First-principles data

Within r2SCAN, CdPb5S3Se3 [Pmm2, No. 25] is found to have a unit-cell parameter a of 4.219 Å, a lattice constant b of 6.036 Å and a c-axis lattice parameter of 12.71 Å.
Gd3TaO7 [C2221] was studied in PBEsol, where its unit-cell parameter a equals 7.539 Å, its lattice constant b equals 10.56 Å and its c-axis lattice parameter equals 7.485 Å.